Calculated properties

[HSE06] Li₁₂O₇ in Pmmm: theoretical least direct gap = 5.70 eV
[r2SCAN] Zn₂NCl in Pna2₁: volume = 17 Å³/atom
[r²SCANh] gallium aluminum phosphide GaAl₂P₃ in Cmc2₁: magnetic moment = 0.0 μB/atom
[r2SCAN] RhTl intermetallic in P6₃/mmc: density = 12.18 g/cm³, cohesive energy = 3.58 eV/atom, states at Fermi level = 0.63 per eV per atom
[r2SCAN] rubidium vanadium fluoride Rb₂V₂F₁₁ in I4/mmm: volume = 18 Å³/atom
[PBE] LiBO₂ in Pna2₁: density = 2.80 g/cm³, energy above competing phases = 7 meV/atom, cohesive energy = 5.90 eV/atom [observed: LiBO2 (phase not stated): density = 2.18 g/cm³ (298 K, monoclinic)]
[PBE] sodium vanadium telluride NaVTe₂ in P3̄m1: volume = 27 Å³/atom
[r²SCAN+rVV10] RbTlSbF5 in Cm: formation energy = -2.5 eV/atom
[r²SCAN+U] NiOsO₄H in Cc: largest altermagnetic splitting = 0.60 eV, mean altermagnetic splitting = 0.109 eV, lead of the best altermagnetic order over the best other = 13.2 meV per magnetic atom
[r2SCAN] LiSi₂BO₆ in I4̄: magnetic moment = 0.0 μB/atom
[r2SCAN] YNiB2 in Cmcm: magnetic moment = 0.0 μB/atom
[PBE] Lu2OsIr in Fm-3m, no spin: volume = 19 Å³/atom
[r2SCAN] Co3OF5 in Cm: density = 4.91 g/cm³, energy above competing phases = 41 meV/atom, cohesive energy = 4.40 eV/atom
[r2SCAN] BeSiN2 in Pmc21: shear modulus = 189 GPa, Young's modulus = 450 GPa
[r²SCAN+U] Sr5Mn5O13 in P4/m, gap: own, wavelength: 589, thickness: 500: theoretical height of the onset of absorption above the band gap = 0.04 eV, theoretical Kane energy of the transition across the least direct gap = 0.28 eV, refractive index at 589 nm = 2.30, birefringence at 589 nm = 1.024
[PBE] Be₅CN₂ in I4̄m2: density = 2.56 g/cm³, energy above competing phases = 102 meV/atom, cohesive energy = 5.28 eV/atom